DFT results

## WMoO6 (No. 4), (001) face
r2SCAN+rVV10 results
IE (semilocal DFT): 8.39 eV
electron affinity (semilocal DFT): 6.13 eV

## W2O5(SO4) (P21/c), (100) surface
r2SCAN+rVV10 results
IE (semilocal DFT): 9.53 eV
electron affinity (semilocal DFT): 7.66 eV

## Cs4Rb6K4Si4Te3F24 (No. 166), (0001) face
r2SCAN results
remark: about 0.5 eV more on a face of like energy
IE (semilocal DFT): 2.67 eV
electron affinity (semilocal DFT): 0.12 eV

## Cs2KNa4SbTe2 (I4/mmm), (100) surface, atoms: as cut
r2SCAN+rVV10 results
IE (semilocal DFT): 3.56 eV
electron affinity (semilocal DFT): 1.84 eV

## Ga16TeO24F6 (P-3), (0001) surface
r2SCAN+rVV10 results
IE (semilocal DFT): 9.35 eV
electron affinity (semilocal DFT): 6.60 eV

## LiIn2SbTe2 (No. 119), (001) face, against: TiO2
r2SCAN+rVV10 results
IE (semilocal DFT): 4.53 eV
electron affinity (semilocal DFT): 3.73 eV

## Rb2LiAgTeS (P2/m), (001) surface
r2SCAN+rVV10 results
IE (semilocal DFT): 2.35 eV
electron affinity (semilocal DFT): 0.29 eV

## HgV2O6 (No. 68), (010) face
r2SCAN+rVV10 results
IE (semilocal DFT): 8.55 eV
electron affinity (semilocal DFT): 7.23 eV

## Mg3HfBe2B26 (No. 2), (001) face
r2SCAN+rVV10 results
remark: the crystal distorts in a learned potential
IE (semilocal DFT): 4.27 eV
electron affinity (semilocal DFT): 3.42 eV

## CaSc2O4 (Pnma), (001) surface
r2SCAN results
IE (semilocal DFT): 6.11 eV
electron affinity (semilocal DFT): 2.08 eV

## Sn2GeS3 (No. 62), (100) face, against: TiO2
r2SCAN+rVV10 results
remark: about 0.4 eV less on a face of like energy
IE (semilocal DFT): 4.88 eV
electron affinity (semilocal DFT): 4.01 eV

## TiO2(HF)·H2O (No. 2), (001) face
r2SCAN+rVV10 results
remark: about 1.5 eV more on a face of like energy
IE (semilocal DFT): 8.51 eV
electron affinity (semilocal DFT): 5.14 eV

## KMgAs (No. 129), (100) face, atoms: as cut
r2SCAN+rVV10 results
IE (semilocal DFT): 4.15 eV
electron affinity (semilocal DFT): 2.08 eV

## Hg3Al2Sn6I16Cl8 (No. 2), (001) face
r2SCAN+rVV10 results
IE (semilocal DFT): 7.78 eV
electron affinity (semilocal DFT): 5.81 eV

## Cs2LaTh5O11N (Pm), (011) surface
r2SCAN results
remark: a learned potential puts a cut that couldn't be used 0.59 J/m² lower
IE (semilocal DFT): 3.53 eV
electron affinity (semilocal DFT): 1.16 eV

## MgMoS4 (No. 12), (001) face
r2SCAN+rVV10 results
IE (semilocal DFT): 6.60 eV
electron affinity (semilocal DFT): 5.55 eV

## Ta4Mo2Re2O23 (No. 155), (0001) face
r2SCAN+rVV10 results
IE (semilocal DFT): 9.09 eV
electron affinity (semilocal DFT): 7.12 eV

## La2O2Te (No. 139), (001) face
r2SCAN+rVV10 results
IE (semilocal DFT): 6.16 eV
electron affinity (semilocal DFT): 3.75 eV

## TiOF2·2H2O (No. 4), (100) face
r2SCAN+rVV10 results
IE (semilocal DFT): 8.46 eV
electron affinity (semilocal DFT): 4.90 eV

## InAlF6 (No. 148), (01-12) face
r2SCAN+rVV10 results
remark: about 0.4 eV less on a face of like energy
IE (semilocal DFT): 11.29 eV
electron affinity (semilocal DFT): 5.05 eV

## CsMg2SbTe (No. 164), (01-12) face
r2SCAN+rVV10 results
IE (semilocal DFT): 3.38 eV
electron affinity (semilocal DFT): 2.18 eV

## β-K2SO4-type Ba2SiO4, (010) face
r2SCAN results
IE (semilocal DFT): 5.48 eV
electron affinity (semilocal DFT): 0.08 eV

## PbBi6O4(PO4)4 (P-1), (001) surface, against: InP
r2SCAN results
remark: about 0.9 eV less on a face of like energy
IE (semilocal DFT): 6.73 eV
electron affinity (semilocal DFT): 2.79 eV

## Al2Se3 (No. 9), (010) face
r2SCAN results
remark: edges about 0.6 eV deeper on a face of like energy
IE (semilocal DFT): 5.92 eV
electron affinity (semilocal DFT): 3.41 eV